Computed values

Calculations on the gas-phase dissociative ionization e⁻ + Ru(CO)4(py) → Ru(CO)4 + pyridine⁺ + 2 e⁻ (py: pyridine) with ωB97M-V//ωB97X-D3(BJ) (remark: not checked against measurements) yield a 0 K thermochemical threshold energy of 10.15 eV.
Calculations on the gas-phase dissociative electron attachment e⁻ + GeMe3(OSiH3) → GeMe3 + SiH3O⁻ with CCSD(T)//ωB97X-D3(BJ) (remark: not checked against measurements) yield a 0 K thermochemical threshold energy of 1.69 eV.
With ωB97M-V//ωB97X-D3(BJ), we obtain for the gas-phase dissociative ionization e⁻ + Mn(OH)(acac) → Mn(OH) + acac⁺ (rearranged) + 2 e⁻ (acac: acetylacetonato) (remark: not checked against measurements) a 0 K thermochemical threshold energy of 12.78 eV.
Calculations on the gas-phase ion-pair formation e⁻ + Ti(CH2tBu)Cl3 → TiCl3⁻ + CH2tBu⁺ (rearranged) + e⁻ with B2GP-PLYP-D3(BJ)//ωB97X-D3(BJ) (remark: not checked against measurements) yield a 0 K thermochemical threshold energy of 6.77 eV.
Calculations on the gas-phase dissociative electron attachment e⁻ + YCp2(SiH3) → YCp(SiH3)⁻ + Cp with PBE0-D3(BJ)//ωB97X-D3(BJ) (remark: not checked against measurements) yield a 0 K thermochemical threshold energy of 3.81 eV.
Calculations on the gas-phase ion-pair formation e⁻ + Pt(CO)2(NMe3) → Pt(CO)2⁻ + NMe3⁺ + e⁻ with r²SCAN-D4//ωB97X-D3(BJ) (remark: not checked against measurements) yield a 0 K thermochemical threshold energy of 7.05 eV.
With PBE0-D3(BJ)//ωB97X-D3(BJ), we obtain for the gas-phase dissociative ionization e⁻ + Pt(CO)3(CNMe) → Pt(CO)3 + CNMe⁺ + 2 e⁻ (CNMe: methyl isocyanide) (remark: not checked against measurements) a 0 K thermochemical threshold energy of 12.13 eV.
With CCSD(T)//ωB97X-D3(BJ), we obtain for the gas-phase electron-impact dissociative ionization GeF₄(NH₃) + e⁻ → NH₃⁺ + GeF₄ + 2e⁻ (remark: not checked against measurements) a 0 K thermochemical threshold energy of 10.81 eV.
Calculations on the gas-phase dissociative electron attachment e⁻ + MnEt(CO)4 → Mn(CO)4 + C2H5⁻ with r²SCAN-D4//ωB97X-D3(BJ) (remark: not checked against measurements; the double hybrid and the other functionals disagree; a ground state's spin is unsure) yield a 0 K thermochemical threshold energy of 2.93 eV.
With CCSD(T)//ωB97X-D3(BJ), we obtain for the gas-phase ion-pair formation e⁻ + LaCl2(OSiMe3) → LaCl2⁺ + OSiMe3⁻ + e⁻ (remark: not checked against measurements) a 0 K thermochemical threshold energy of 8.76 eV.
With r²SCAN-D4//ωB97X-D3(BJ), we obtain for the gas-phase dissociative electron attachment e⁻ + Mg(NH2)(NHtBu) → Mg(NH2) + NHtBu⁻ (remark: not checked against measurements) a 0 K thermochemical threshold energy of 2.43 eV.
Calculations on the gas-phase electron-impact dissociative ionization Cr(CO)₅(PH₃) + e⁻ → PH₃⁺ + Cr(CO)₅ + 2e⁻ with ωB97M-V//ωB97X-D3(BJ) (remark: not checked against measurements) yield a 0 K thermochemical threshold energy of 11.24 eV.
Calculations on the gas-phase dissociative ionization e⁻ + CrCp(CO)(NO) → CrCp(NO) + CO⁺ + 2 e⁻ with ωB97M-V//ωB97X-D3(BJ) (remark: not checked against measurements; spin-contaminated; a ground state's spin is unsure) yield a 0 K thermochemical threshold energy of 15.42 eV.
With B2GP-PLYP-D3(BJ)//ωB97X-D3(BJ), we obtain for the gas-phase dissociative electron attachment e⁻ + MgCp(vinyl) → MgCp + C2H3⁻ (remark: not checked against measurements) a 0 K thermochemical threshold energy of 2.47 eV.
With CCSD(T)//ωB97X-D3(BJ), we obtain for the gas-phase dissociative ionization e⁻ + S(NHMe)(NEtMe) → S(NHMe)⁺ + NEtMe + 2 e⁻ (remark: not checked against measurements) a 0 K thermochemical threshold energy of 10.20 eV.
With PBE0-D3(BJ)//ωB97X-D3(BJ), we obtain for the gas-phase dissociative electron attachment e⁻ + InCl2(hfac) → InCl(hfac)⁻ + Cl (hfac: hexafluoroacetylacetonato) (remark: not checked against measurements) a 0 K thermochemical threshold energy of 0.36 eV.
Calculations on the gas-phase ion-pair formation e⁻ + Zr(OMe)4(SMe2) → Zr(OMe)4⁻ + Me2S⁺ + e⁻ with r²SCAN-D4//ωB97X-D3(BJ) (remark: not checked against measurements) yield a 0 K thermochemical threshold energy of 9.14 eV.
With CCSD(T)//ωB97X-D3(BJ), we obtain for F atom elimination from Mo(SiH₃)F₅ upon gas-phase electron capture to leave the Mo(SiH₃)F₄⁻ anion (remark: not checked against measurements; some of this molecule's thresholds have a large triples correction) a 0 K thermochemical threshold energy of 0.20 eV.
Calculations on the gas-phase ion-pair formation e⁻ + Ti(MeCp)H3 → TiH3⁺ (rearranged) + MeCp⁻ + e⁻ with ωB97M-V//ωB97X-D3(BJ) (remark: not checked against measurements; unsure, as CCSD(T) disagrees) yield a 0 K thermochemical threshold energy of 9.25 eV.
Calculations on the gas-phase ion-pair formation e⁻ + TiF2(NMe2)2 → TiF2(NMe2)⁻ + NMe2⁺ (rearranged) + e⁻ with r²SCAN-D4//ωB97X-D3(BJ) (remark: not checked against measurements; a ground state's spin is unsure) yield a 0 K thermochemical threshold energy of 8.82 eV.
With r²SCAN-D4//ωB97X-D3(BJ), we obtain for the gas-phase dissociative electron attachment e⁻ + BMe2(OPh) → BMe2 + OPh⁻ (remark: not checked against measurements) a 0 K thermochemical threshold energy of 2.56 eV.
Calculations on the gas-phase ion-pair formation e⁻ + MgCp(OtBu) → Mg(OtBu)⁺ (rearranged) + Cp⁻ + e⁻ with r²SCAN-D4//ωB97X-D3(BJ) (remark: not checked against measurements) yield a 0 K thermochemical threshold energy of 8.77 eV.
With r²SCAN-D4//ωB97X-D3(BJ), we obtain for the gas-phase ion-pair formation e⁻ + ScCp2Br → ScCp2⁺ + Br⁻ + e⁻ (remark: not checked against measurements) a 0 K thermochemical threshold energy of 6.28 eV.
Calculations on the gas-phase dissociative ionization e⁻ + Cu(OH)(iPr-amd) → Cu(iPr-amd) + OH⁺ + 2 e⁻ (iPr-amd: N,N'-diisopropylacetamidinato) with PBE0-D3(BJ)//ωB97X-D3(BJ) (remark: not checked against measurements; the double hybrid and the other functionals disagree) yield a 0 K thermochemical threshold energy of 16.23 eV.